DFT results

r²SCAN run on Si: the Si(001) surface with 1 N, 2 O and 2 H added, structure 76a547 finished: net change in energy since the start = -0.88 eV